Calculated properties

- CdZn2SSe2 (Cm): HSE06 cell parameter a 13.50 angstrom, cell parameter along the b axis 4.045 angstrom, unit cell dimension c 5.767 angstrom, ρ_calc 5.041 g/cm3, average nearest-neighbor distance 2.429 angstrom, mean separation ⟨d⟩ between cadmium and its 4 closest neighbors 2.615 angstrom
- MgMo₂N₄Zn (P3̄m1, #164), neutral V_{N} center (next to 3 Mg and 3 Mo), 32-atom cell: r²SCAN cell spin magnetic moment 1 μB, largest local spin magnetic moment μ_spin 0.261 μB
- B₅N₄P (I4̄m2, #119): GFN1-xTB (tight binding) GH 272.4 GPa, isotropic Young's modulus in the Voigt–Reuss–Hill (VRH) scheme 634.6 GPa, elastic modulus C11 719.1 GPa, elastic modulus C12 54.32 GPa
- Cu₃Ga₃Se₂Te₄ (Cc, #9), neutral V_{Ga} center (next to 3 Se and 1 Te), 24-atom cell, from the pure elements: r²SCAN energy of formation 2.16 eV